- L12 Co$_{3}$Ta (#221), Na on the Ta site, 1 of 8 replaced: r²SCAN (remark: doubtful) substitution energy 5.00 eV
- Nb$_{2}$PdS$_{4}$Se$_{2}$ (#12), Au on the Pd site, 1 of 5 replaced: PET-OMat-S (machine-learned potential) (remark: doubtful: it includes the strain energy of another functional's geometry) substitution energy 0.92 eV
- H3Sn2PCO3Cl2 (P-1), As substituting for C, 1 in 4: SCAN+rVV10 (remark: doubtful: it includes the strain energy of another functional's geometry) substitution energy 3.45 eV
- Fe2CoGe (F-43m), Ti substituting for Ge, 1 in 8: r²SCAN+rVV10 (remark: doubtful: it includes the strain energy of another functional's geometry) substitution energy -0.46 eV
- AgCu2 (C2/m), Au substituting for Ag (13-fold site), 1 in 12: HSE06 substitution energy -0.28 eV
- magnesium cadmium mercury telluride (MgCd$_{2}$HgTe$_{4}$) (#121), Al on the Hg site, 1 of 4 replaced: r²SCAN+D3(BJ)-ATM (remark: doubtful) substitution energy 0.26 eV
- L12 TiPt3 (Pm-3m), Pd substituting for Ti, 1 in 8: r²SCAN substitution energy 2.70 eV
- intermetallic BaSr$_{2}$Pd (#63), Ca on the Sr site, 1 of 12 replaced: PET-OMat-S (machine-learned potential) substitution energy -0.03 eV
- barium niobium oxide (BaNb$_{2}$O$_{6}$) (#55), Ru on the Nb site, 1 of 8 replaced: r²SCAN substitution energy 7.06 eV
- intermetallic PtNi$_{2}$Al$_{3}$ (#123), Cd on the Al site (14-fold site), 1 of 12 replaced: HSE06 (remark: doubtful: it includes the strain energy of another functional's geometry) substitution energy 1.50 eV
- V3Te (Pm-3n), Ta substituting for V, 1 in 24: MS0 (remark: doubtful: it includes the strain energy of another functional's geometry) substitution energy 0.57 eV
- RhGeTe (Pbca), Bi substituting for Te, 1 in 8: r²SCAN substitution energy 1.05 eV
- Y2VO5 (C2/c), N substituting for O (site 2 of 5), 1 in 20: HSE06 substitution energy 3.01 eV
- F$_{6}$GeK$_{2}$Mn (#148), In on the Ge site, 1 of 4 replaced: HSE06 (remark: doubtful: it includes the strain energy of another functional's geometry) substitution energy -0.19 eV
- scandium zinc bismuth oxide (ScZn$_{2}$BiO$_{6}$) (#146), Cu on the Zn site (site 2 of 2), 1 of 8 replaced: PET-OMat-S+D3(BJ) (machine-learned potential) substitution energy 2.30 eV
- LaPdAuIn (R3m), Li substituting for Au, 1 in 8: r²SCAN substitution energy 0.67 eV
- As$_{2}$In$_{4}$PSb (#82), C on the As site (site 2 of 2), 1 of 8 replaced: r²SCAN+SOC (remark: doubtful: it includes the strain energy of another functional's geometry) substitution energy 3.58 eV
- Ge$_{2}$Ni$_{5}$Ru$_{2}$Si$_{2}$ (#156), Mn on the Ni site (next to 1 Ge, 3 Ni, 6 Ru and 4 Si), 1 of 15 replaced: HSE06 (remark: doubtful) substitution energy 0.05 eV
- AlGa$_{3}$N$_{3}$P (#6), Zn on the Ga site (site 1 of 3), 1 of 12 replaced: LDA (remark: doubtful: it includes the strain energy of another functional's geometry) substitution energy 0.54 eV
- NbTi5Si6 (Immm), As substituting for Si (site 1 of 3), 1 in 12: HSE06 substitution energy -0.10 eV
- intermetallic MnIr$_{3}$ (#139), Mg on the Mn site, 1 of 8 replaced: PBEsol substitution energy 0.14 eV
- AgBC$_{4}$N$_{4}$ (#215), P on the N site, 1 of 16 replaced: r²SCAN substitution energy 1.51 eV
- strontium aluminum sulfide (SrAl$_{2}$S$_{4}$) (#66), Sn on the Al site, 1 of 12 replaced: HSE06 (remark: doubtful: it includes the strain energy of another functional's geometry) substitution energy 3.41 eV
- Al$_{2}$As$_{5}$Ga$_{4}$P (#146), Te on the As site (site 2 of 3), 1 of 20 replaced: PBEsol substitution energy 0.90 eV
- intermetallic Y$_{2}$Pd$_{2}$In (#127), Li on the Pd site, 1 of 12 replaced: SevenNet-l3i5 (machine-learned potential) substitution energy 1.45 eV
- TaMo4S6Se4 (Cm), P substituting for Se (site 2 of 4), 1 in 8: r²SCAN (remark: doubtful: it includes the strain energy of another functional's geometry) substitution energy 1.36 eV
- Ge$_{5}$Si (#157), Al on the Si site, 1 of 6 replaced: optPBE-vdW (remark: doubtful) substitution energy -0.01 eV
- PtS$_{2}$Se$_{4}$Sn$_{2}$ (#156), P on the S site (next to 3 Pt), 1 of 8 replaced: rVV10 substitution energy 0.59 eV
- intermetallic La$_{2}$PtCu$_{3}$ (#69), Ag on the Pt site, 1 of 6 replaced: SG4 (remark: doubtful: it includes the strain energy of another functional's geometry) substitution energy 1.44 eV
- cadmium tin selenide (Cd$_{3}$SnSe$_{4}$) (#121), Tl on the Sn site, 1 of 4 replaced: vdW-DF (remark: doubtful: it includes the strain energy of another functional's geometry) substitution energy 0.19 eV
- rhombohedral CuLaO$_{3}$, Lu on the La site, 1 of 8 replaced: LDA (remark: doubtful: it includes the strain energy of another functional's geometry) substitution energy 0.79 eV
- intermetallic NbIrZn (#189), Ga on the Zn site, 1 of 9 replaced: PBEsol substitution energy -0.71 eV